Simulation summary

monoclinic Co4Cr2O16Sc3V3 [P21] was studied in r2SCAN meta-GGA, where its theoretical density equals 4.82 g/cm3 and its ΔE vs. competing phases equals 38 meV per atom.
hexagonal Ca3Mg2Te5 [P63/mmc] was studied in r2SCAN+rVV10, where its static dielectric constant for point-charge screening equals 14.2.
The (4 1 1) surface plane of tetragonal SrZn11 [I41/amd] was studied in r2SCAN meta-GGA, where its γ_surf equals 1.2 J m-2.
Within r2SCAN+rVV10, the (001) surface of CsAl5Sb4Te2 [I-4m2] is found to have a semilocal ionisation potential IP = E_vac − EV of 1.71 eV and an EA (semi-local DFT) of 0.33 eV.
SrNd2Ga2O7 [P1] was studied in r2SCAN meta-GGA, where its atomic volume equals 12 A^3/atom.
orthorhombic Cl4GeRb2 [P21212] was studied in derived from HSE06, and from the study of self-trapping (r2SCAN+rVV10, with the carrier's self-interaction removed), where its calculated energy gap minus the level depth of the self-trapped hole polaron equals 1.87 eV.
Within r2SCAN meta-GGA, the (2 1 1) surface plane of cubic Ca4Ga12Ir [Im-3m] is found to have a γ_surf of 0.8 J m-2.
Within r2SCAN+rVV10, the (0 0 1) surface plane of orthorhombic Cd2Cs2MgTe4 [Ibam] is found to have a γ_surf of 0.3 J m-2.